We ran r2SCAN+rVV10 on vacancy-compensated Pr-doped HfO$_{2}$ in the antipolar Pbca structure, 12.5% Pr on cation sites, 3.12% V_O on O sites (no applied stress, one SQS realization with cell contents Hf$_{28}$Pr$_{4}$O$_{62}$) and found that its Pr effective coordination number is 7.0, its average bond length of Pr is 2.388 Å, its Hf effective coordination number is 6.5, its average bond length of Hf is 2.125 Å, its O effective coordination number is 3.3 and its average bond length of O is 2.139 Å.